Q: What does ωB97M-V//ωB97X-D3(BJ) give for GaCl2(OSiH3)⁻(g) → GaCl2(g) + SiH3O⁻(g) (remark: not checked against measurements)?
A: The dissociation energy at 0 K is 2.98 eV.

Q: What does ωB97M-V//ωB97X-D3(BJ) give for the gas-phase dissociation SnH3Me⁻ → SnH2Me⁻ + H (remark: not checked against measurements; the ion is at best metastable)?
A: The dissociation energy at 0 K is 0.89 eV.